{"compound": "CoAgAl2", "space_group": "P4/mmm", "system": "-2.4% biaxial strain in the (001) plane", "method": "r2SCAN", "magnetic moment [μB per atom]": 0.14}
{"compound": "B20 RuGe", "method": "LDA", "remark": "without LO-TO splitting", "top zone-centre optical mode [cm⁻¹]": 306}
{"compound": "monoclinic ZrSnSe4", "space_group": "P2/m, no. 10", "method": "PBE+D3(BJ)", "lattice parameter along the a axis [Å]": 5.980, "b-axis length [Å]": 3.768, "lattice constant c [Å]": 6.708, "density ρ [g/cm^3]": 5.780, "mean NN distance [Å]": 2.697, "β (conventional cell) [degrees]": 92.15}
{"compound": "spinel Y2CdS4", "space_group": "Fd-3m, no. 227", "system": "at 1.5 GPa", "method": "r2SCAN", "static dielectric constant κ": 12.6}
{"compound": "Y3ScCu4", "space_group": "Im-3m", "method": "PBEsol", "volume per atom [Å3/atom]": 19.2}
{"compound": "hexagonal WBiBr", "space_group": "P-6m2, no. 187", "method": "PBE+D3(BJ)", "electronic density of states near the Fermi level (within about 0.2 eV) [states/eV per atom]": 0.806}
{"compound": "cubic Sc2AgSn", "space_group": "F-43m, no. 216", "system": "on the lattice of Li2AgSn", "method": "LDA", "electronic density of states near the Fermi level (within about 0.2 eV) [states/eV per atom]": 1.905, "Fermi-surface average of vF [10⁵ m/s]": 1.510}
{"compound": "tetragonal HfCd3", "space_group": "I4/mmm, no. 139", "method": "MACE-MPA-0 (machine-learned potential)", "volume per atom [Å3/atom]": 21.2}